DFT results

At the r²SCAN+rVV10 level, the band of the antisymmetric N-C stretch of CH3 bonded to N (2 modes per cell) at the reacting site after the step Hf-O-H* + Hf(NMe2)4 → Hf-O-Hf(NMe2)3* + HNMe2 (earlier: HfCl4 binds at O-H and loses Cl as HCl, then H2O replaces the grafted group's Cl with OH, releasing HCl (three times)) on hydroxylated (101) face of α-cristobalite SiO₂ with 4.9 OH nm⁻² present as single silanols (1.6 nm² surface cell) (remark: the product may have lower forms) shows a mean length of the stretching bonds of 1.449 Å and a Cartesian force constant between the bond's two atoms (along the bond) of 20.4 eV/Å².
At the r²SCAN+rVV10 level, the band of the N-H stretch of hydrogen-bonded NH bonded to two Si (the lower in wavenumber of 2 such; one mode per cell) at the reacting site after the step N-H* + SiHCl3 → N-SiHCl2* + HCl on β-Si₃N₄(0001) surface terminated with 6.0 NH₂ and 6.0 NH per nm² (1.5 nm² surface cell) (remark: the product may have lower forms) shows a mean length of the stretching bonds of 1.029 Å, a Cartesian force constant between the bond's two atoms (along the bond) of 34.4 eV/Å² and a hydrogen-bond length from H to N of 1.90 Å.
According to DFT-PBEsol, the band of the symmetric Mo-Si stretch of SiH bonded to three Mo (one mode per cell) at the reacting site before the step SiH3* → SiH2* + H* (earlier: SiH4 dissociates at its bond to H) on bare Mo(110) (1.1 nm² cell) has a mean length of the stretching bonds of 2.528 Å.
At the rev-vdW-DF2 level, the band of the Zr-Cl stretch of Cl bonded to Zr (one mode per cell) at the reacting site after the step O-ZrCl3* + H2O → O-ZrCl2(OH)* + HCl (earlier: ZrCl4 binds at O-H and loses Cl as HCl) on amorphous InGaZnO4 with 6.9 OH per nm² (1.2 nm² cell) (remark: one small patch, and a learned potential made the glass; other bonds also changed, which the equation doesn't show; the product may have lower forms) shows a mean length of the stretching bonds of 2.366 Å.
At the r²SCAN+rVV10 level, the band of the antisymmetric Ge-H stretch of GeH2 bonded to two Ge (mixed with the antisymmetric Ge-H stretch of GeH2 bonded to Ge; one mode per cell) at the reacting site after the step Ge2H6(g) → Ge2H5* + H* (at the two atoms of one dimer (bare Si and bare Ge)) on bare Si(001)-2×1 (2.4 nm² surface cell) (remark: the product may have lower forms) shows a mean length of the stretching bonds of 1.529 Å, a Cartesian force constant between the bond's two atoms (along the bond) of 15.9 eV/Å² and a share of the named motion in the band of 57 %.